Computed values

Crystal & Space group & Theory & Result \\
\hline
CeRu3Si2 & P6/mmm & DFT-r2SCAN & per-atom electron population of the occupied Ce(5d) states 2.2; occupied Ce 5d band centre relative to E_F -2.26 eV; per-atom electron population of the occupied Ce(4f) states 1.1; occupied Ce 4f band centre relative to E_F -0.49 eV; per-atom electron population of the occupied Ru(4d) states 7.5; occupied Ru 4d band centre relative to E_F -2.41 eV \\
Ag4PdSr & No. 216 & DFT-r2SCAN & NN Ag–Ag separation 2.76 Å; shortest Pd–Ag bond length 3.25 Å; shortest Sr–Ag bond length 3.25 Å \\
Tb6Cs2N2Te7 & No. 12 & r²SCAN+rVV10 shifted to the HSE06 gap & n_b(589 nm) 2.87; refractive index at 589 nm for light polarized almost perpendicular to the bc plane 2.76; n(589 nm) at 4° from c 2.95 \\
Y3AlSe2 & Immm & r²SCAN+rVV10 & Drude plasma energy ħΩ_p 2.79 eV; rms band velocity at the Fermi level 6.10 ×10⁵ m/s; ρλ 39.0 ×10⁻¹⁶ Ω m²; minimum plasma energy ħω_p 2.53 eV; maximum plasma energy ħω_p 2.97 eV; figure of merit ρλ along the optimal transport axis 33.4 ×10⁻¹⁶ Ω m² \\
Ti4MoIr5 & P4/mmm & DFT-r2SCAN & per-atom electron population of the occupied Ti(3d) states 2.8; occupied Ti 3d band centre relative to E_F -2.77 eV; per-atom electron population of the occupied Mo(4d) states 5.2; occupied Mo 4d band centre relative to E_F -3.00 eV; per-atom electron population of the occupied Ir(5d) states 7.9; occupied Ir 5d band centre relative to E_F -3.56 eV \\
pyrochlore In2Pt2O7 & - & DFT-r2SCAN & E(VB) − E(VB−1) 0.00 eV \\
Mo3Fe2NaO12 & No. 2 & r²SCAN+U & bulk/shear modulus ratio 2.07; P-wave velocity V_P 4.34 km/s; transverse elastic wave velocity v_t 2.35 km/s; mean sound speed 2.62 km/s; Debye temp. 321 K; minimum lattice contribution to the thermal conductivity 0.85 W m⁻¹ K⁻¹ \\
Zr5P2Se4 & No. 166 & r²SCAN+rVV10 & optical absorption per unit volume of a small spherical particle in water between 400 and 700 nm 19 μm²/μm³; optical absorption per unit volume of a small spherical particle in water between 700 and 1350 nm 4.7 μm²/μm³ \\